formula; symmetry; case; theory; remark; result; measured
Zn2Mg2HgSTe4; P1, triclinic; -; SevenNet-0 (machine-learned potential); -; "G_VRH 12.77 GPa; aggregate Young's modulus Y (VRH) 34.60 GPa; ν_H 0.355; v_L (polycrystal) 3.359 km/s; speed of sound (shear waves, polycrystal) 1.593 km/s; elastic-constant Debye temperature T_D 170.9 K"; -
AuBa2P; R3m, rhombohedral; -; PET-OMat-S (machine-learned potential); -; "G_VRH 12.45 GPa; aggregate Young's modulus Y (VRH) 32.00 GPa; C11 45.85 GPa; C12 20.91 GPa; C13 13.93 GPa; C33 37.04 GPa"; -
InSbS2; C2/m, monoclinic; -; PET-MAD-S 1.6 (machine-learned potential); -; "G_VRH 15.34 GPa; aggregate Young's modulus Y (VRH) 40.22 GPa; ν_H 0.311; v_L (polycrystal) 3.469 km/s; speed of sound (shear waves, polycrystal) 1.817 km/s; elastic-constant Debye temperature T_D 202.0 K"; -
Re3WP6Sb2; Cm, monoclinic; -; SevenNet-l3i5 (machine-learned potential); doubtful: it relaxed to a cell whose proportions differ from the given one's by over 8%; "G_VRH 44.82 GPa; aggregate Young's modulus Y (VRH) 122.0 GPa; ν_H 0.361; v_L (polycrystal) 4.536 km/s; speed of sound (shear waves, polycrystal) 2.115 km/s; elastic-constant Debye temperature T_D 280.3 K"; -
Hg2Cd2SeTe3; P3m1, trigonal; -; MACE-MPA-0 (machine-learned potential); -; "G_VRH 12.42 GPa; aggregate Young's modulus Y (VRH) 33.23 GPa; C11 53.83 GPa; C12 30.80 GPa; C13 20.51 GPa; C33 57.70 GPa"; -
Ag5La; F-43m, cubic; -; PET-OMAD-S (machine-learned potential); -; "G_VRH 29.39 GPa; aggregate Young's modulus Y (VRH) 79.13 GPa; C11 117.1 GPa; C12 70.11 GPa; C44 34.14 GPa; ν_H 0.346"; -
Pd4Co2FeMn; Pmm2, orthorhombic; -; SevenNet-0 (machine-learned potential); -; "G_VRH 42.41 GPa; aggregate Young's modulus Y (VRH) 113.6 GPa; ν_H 0.339; v_L (polycrystal) 4.238 km/s; speed of sound (shear waves, polycrystal) 2.090 km/s; elastic-constant Debye temperature T_D 289.9 K"; -
hexagonal close-packed Sn; -; -; GFN1-xTB (tight binding); -; "G_VRH 73.04 GPa; aggregate Young's modulus Y (VRH) 193.6 GPa; energy per atom referenced to the I4/mmm structure -59.09 meV atom⁻¹; ν_H 0.326; v_L (polycrystal) 5.360 km/s; speed of sound (shear waves, polycrystal) 2.726 km/s"; "Sn (I41/amd): Young's modulus = 44.3 GPa (298 K), longitudinal speed of sound = 3320 m/s (298 K, rolled), transverse speed of sound = 1.67 km/s (298 K); Sn (tetragonal, I41/amd): shear modulus = 20.38 GPa (polycrystal), Poisson's ratio = 0.33 (298 K)"
In4GaN5; I-4m2; -; r2SCAN meta-GGA; -; "G_VRH 62.78 GPa; aggregate Young's modulus Y (VRH) 165.0 GPa; C11 252.8 GPa; C12 63.87 GPa; C13 125.3 GPa; C33 197.4 GPa"; -
Pb2LiNaS3; Cm, monoclinic; -; PET-MAD-S 1.6 (machine-learned potential); -; "G_VRH 15.56 GPa; aggregate Young's modulus Y (VRH) 38.35 GPa; ν_H 0.233; v_L (polycrystal) 3.026 km/s; speed of sound (shear waves, polycrystal) 1.786 km/s; elastic-constant Debye temperature T_D 198.1 K"; -
RbCdCl2Br; P4/mmm; on the lattice of CsCdCl2Br; PET-OMAD-S+D3(BJ) (machine-learned potential); -; "G_VRH 14.33 GPa; aggregate Young's modulus Y (VRH) 37.53 GPa; C11 63.15 GPa; C12 17.59 GPa; C13 17.55 GPa; C33 63.67 GPa"; -
AsOF; P21/c; -; r²SCAN+D3(BJ); -; "G_VRH 9.67 GPa; aggregate Young's modulus Y (VRH) 24.51 GPa; ν_H 0.267"; -
NiTiSc; Pnma, orthorhombic; -; SevenNet-l3i5 (machine-learned potential); doubtful: it relaxed to a cell whose proportions differ from the given one's by over 8%; "G_VRH 26.15 GPa; aggregate Young's modulus Y (VRH) 72.52 GPa; ν_H 0.387; v_L (polycrystal) 5.378 km/s; speed of sound (shear waves, polycrystal) 2.313 km/s; elastic-constant Debye temperature T_D 301.7 K"; -
FeCo2Ni; P4/mmm; -; MACE-MPA-0 (machine-learned potential); -; "G_VRH 78.94 GPa; aggregate Young's modulus Y (VRH) 205.8 GPa; C11 241.1 GPa; C12 154.1 GPa; C13 143.7 GPa; C33 211.6 GPa"; -
In2Ir4WMo; P4/mmm, tetragonal; -; PET-OMat-S (machine-learned potential); -; "G_VRH 88.28 GPa; aggregate Young's modulus Y (VRH) 234.5 GPa; C11 346.0 GPa; C12 188.0 GPa; C13 167.0 GPa; C33 317.0 GPa"; -
VTi3C4; Cmmm, orthorhombic; -; MACE-MPA-0 (machine-learned potential); -; "G_VRH 202.8 GPa; aggregate Young's modulus Y (VRH) 494.6 GPa; ν_H 0.220; v_L (polycrystal) 10.48 km/s; speed of sound (shear waves, polycrystal) 6.281 km/s; elastic-constant Debye temperature T_D 966.9 K"; -